First-principles data

crystal, symmetry, case, theory, remark, result, measured
intermetallic MnFe2Co2, "Immm, no. 71", -, GGA-PBEsol, doubtful, formation energy from the elements 0.03 eV per atom, -
MgCo2S4, Fd-3m, -, DFT-LDA, -, electron effective mass 0.59 mₑ, -
lithium magnesium manganese oxide (Li2MgMn3O8), "R-3m, no. 166", "neutral Li vacancy (V_{Li}), 28-atom supercell, referenced to the pure elements", GGA-PBEsol, -, formation enthalpy 4.63 eV, -
orthorhombic perovskite barium metatitanate, -, "Cs-on-Ba substitution (Cs_{Ba}), (001)-oriented, in-plane biaxial strain of +1%, 1 of 6 sites doped", DFT-LDA, -, a 3.974 Å; lattice constant b 5.662 Å; lattice parameter c 5.629 Å; average bond length at the dopant site (12 nearest neighbors) 2.878 Å; volumetric strain based on volume per atom 0.745 %, -
GeSi3C3Sn, "Cm, no. 8", "(010) surface, d_slab = 6.9 Å", GGA-PBEsol, -, γ_surf 1.76 J/m^2, -
scheelite-type calcium selenate, -, "neutral Ca vacancy (V_{Ca}), 24-atom supercell", GGA-PBEsol, -, calculated widest band gap in the vicinity of the Fermi level 3.437 eV; calculated energy gap between occupied and unoccupied states 0.000 eV, -
B12Ge2C, "Cm, no. 8", -, GGA-PBEsol, -, cell volume per atom 9.4 Å3/atom, -
intermetallic InMo3, "Fm-3m, no. 225", -, GGA-PBE, -, B_0 202 GPa, -
hafnium platinum silicide (HfPtSi), "Pnma, no. 62", "neutral Hf self-interstitial (Hf_{i}), 24-atom supercell, referenced to the pure elements", GGA-PBE, doubtful, formation enthalpy 8.30 eV, -
metallic silver, "Fm-3m, no. 225", "(001) surface, d_slab = 10.1 Å", GGA-PBE, -, DOS within ~0.2 eV of E_F 0.254 states/eV per atom, -
magnesium zinc chloride (MgZnCl4), "P2/m, no. 10", "isolated sheet, number of layers: 1", PBE+D3(BJ), -, formation energy from the elements -1.54 eV per atom, -
β-chromium heminitride, "P-31m, no. 162", -, GGA-PBEsol, -, DOS within ~0.4 eV of E_F 1.038 states/eV per atom, -
β-Si3N4, P63/m, "(0001) surface, 7.3 Å film", LAK, doubtful: it includes the strain energy of another functional's geometry, γ_surf 2.99 J/m^2, "Si3N4 (phase not stated): mean surface energy = 1.8 J/m² (powder, clean, not oxidised)"
In3P2As, "I-4m2, no. 119", "neutral P vacancy (V_{P}), 30-atom supercell", GGA-PBE, -, average outward relaxation of the first-neighbor shell around the defect -0.178 Å; largest displacement of a host atom 0.392 Å, -
scandium gallium nitride (ScGaN2), "P3m1, no. 156", "(11-20) surface, d_slab = 10.1 Å", HSE06 hybrid DFT, -, valence band maximum below the vacuum level 5.01 eV, -
MgO, Fm-3m, "(110) surface, 8.8 Å film", HSE06@PBE, -, valence band maximum below the vacuum level 5.96 eV, MgO (Fm-3m): ionisation energy = 9.1 eV (UPS)